First-principles data

Compound & Symmetry & System & Method & Theoretical largest gap near E$_F$ [eV] & Theoretical energy separation between the highest filled and lowest empty states [eV] & experiment \\
\hline
ZnCdMgO$_3$ & P3m1 & Li$_\text{Mg}$ center, substitution level 1/4 & HSE06 & 1.839 & 0.000 & - \\
WNbNaO$_6$ & R3 & - & optB88-vdW & 2.119 & 2.119 & - \\
alpha-quartz germanium(IV) oxide & - & neutral V$_\text{Ge}$ center, simulation box of 27 atoms & r2SCAN+D3(BJ)-ATM & 1.826 & 1.298 & undoped GeO2 (hexagonal, quartz type, P3121): band gap 6.6 eV \\
GeSi$_3$ & P3m1 & P$_\text{Si}$ center (site 8 of 9), substitution level 1/27 & HSEsol & 0.509 & 0.000 & - \\